DFT results

At the GGA-PBEsol level, Ba<sub>5</sub>Mg<sub>30</sub>P<sub>7</sub> [P4/mmm, no. 123] (wavelength: 532, thickness: 10) shows a yellowness (b*) of 15, a CIELAB chroma of 15, a fraction of incident solar radiation absorbed by a flat surface of 24 %, a visible light transmission (VLT) at 10 nm film thickness of 48 %, a width of the hyperbolic energy window of 0.00 eV and an absolute reflectance anisotropy between polarizations at 532 nm of 10 points.

At the GGA-PBEsol level, CaZn [Cmcm, no. 63] (wavelength: 555, thickness: 10) shows a yellowness (b*) of 10, a CIELAB chroma of 10, a fraction of incident solar radiation absorbed by a flat surface of 26 %, a visible light transmission (VLT) at 10 nm film thickness of 49 %, a width of the hyperbolic energy window of 0.00 eV and an absolute reflectance anisotropy between polarizations at 555 nm of 15 points.

At the GGA-PBEsol level, hafnium silicon telluride [P4/nmm, no. 129] (wavelength: 633, thickness: 10) shows a yellowness (b*) of -2, a CIELAB chroma of 3, a fraction of incident solar radiation absorbed by a flat surface of 53 %, a visible light transmission (VLT) at 10 nm film thickness of 29 %, a width of the hyperbolic energy window of 0.00 eV and an absolute reflectance anisotropy between polarizations at 633 nm of 0 points.

At the r²SCAN level, PdSeS [P2<sub>1</sub>3, no. 198] (wavelength: 633, thickness: 10) shows a yellowness (b*) of -5, a CIELAB chroma of 9, a fraction of incident solar radiation absorbed by a flat surface of 47 %, a daylight transmission through a film of thickness 10 nm of 36 % and a width of the hyperbolic energy window of 0.00 eV.

At the GGA-PBEsol level, Li2Cd2Sn [P4/mbm] (wavelength: 300, thickness: 10) shows a yellowness (b*) of 1, a CIELAB chroma of 2, a fraction of incident solar radiation absorbed by a flat surface of 20 %, a visible light transmission (VLT) at 10 nm film thickness of 19 %, a width of the hyperbolic energy window of 0.00 eV and an absolute reflectance anisotropy between polarizations at 300 nm of 15 points.

According to GGA-PBEsol, SrCa2Cd [Cmcm] (wavelength: 532, thickness: 10) has a yellowness (b*) of 5, a CIELAB chroma of 6, a fraction of incident solar radiation absorbed by a flat surface of 29 %, a visible light transmission (VLT) at 10 nm film thickness of 57 %, a width of the hyperbolic energy window of 0.00 eV and an absolute reflectance anisotropy between polarizations at 532 nm of 12 points.

According to GGA-PBEsol, Mg2Pd2Sn [R-3m] (wavelength: 633, thickness: 10) has a yellowness (b*) of -3, a CIELAB chroma of 5, a fraction of incident solar radiation absorbed by a flat surface of 39 %, a visible light transmission (VLT) at 10 nm film thickness of 35 %, a width of the hyperbolic energy window of 0.00 eV and an absolute reflectance anisotropy between polarizations at 633 nm of 5 points.

According to r²SCAN, TaCoP [Pnma] (wavelength: 633, thickness: 10) has a yellowness (b*) of 1, a CIELAB chroma of 3, a fraction of incident solar radiation absorbed by a flat surface of 46 %, a visible light transmission (VLT) at 10 nm film thickness of 20 %, a width of the hyperbolic energy window of 0.00 eV and an absolute reflectance anisotropy between polarizations at 633 nm of 6 points.

At the GGA-PBEsol level, Ba<sub>2</sub>Sr<sub>2</sub>Tl [I4/mmm, no. 139] (wavelength: 555, thickness: 10) shows a yellowness (b*) of -4, a CIELAB chroma of 5, a fraction of incident solar radiation absorbed by a flat surface of 37 %, a visible light transmission (VLT) at 10 nm film thickness of 43 %, a width of the hyperbolic energy window of 0.00 eV and an absolute reflectance anisotropy between polarizations at 555 nm of 0 points.

At the GGA-PBEsol level, MgIn<sub>2</sub>Te [I4/mmm, no. 139] (wavelength: 633, thickness: 10) shows a yellowness (b*) of -2, a CIELAB chroma of 6, a fraction of incident solar radiation absorbed by a flat surface of 33 %, a visible light transmission (VLT) at 10 nm film thickness of 27 %, a width of the hyperbolic energy window of 0.21 eV and an absolute reflectance anisotropy between polarizations at 633 nm of 28 points.

According to r²SCAN, Ba<sub>5</sub>Mg<sub>44</sub>P<sub>10</sub> [Cmmm, no. 65] (wavelength: 800, thickness: 10) has a yellowness (b*) of 18, a CIELAB chroma of 18, a fraction of incident solar radiation absorbed by a flat surface of 24 %, a visible light transmission (VLT) at 10 nm film thickness of 52 %, a width of the hyperbolic energy window of 0.00 eV and an absolute reflectance anisotropy between polarizations at 800 nm of 8 points.

At the GGA-PBEsol level, Au<sub>2</sub>Zn<sub>2</sub>Sb [I4/mmm, no. 139] (wavelength: 633, thickness: 10) shows a yellowness (b*) of 2, a CIELAB chroma of 2, a fraction of incident solar radiation absorbed by a flat surface of 28 %, a visible light transmission (VLT) at 10 nm film thickness of 18 %, a width of the hyperbolic energy window of 0.00 eV and an absolute reflectance anisotropy between polarizations at 633 nm of 15 points.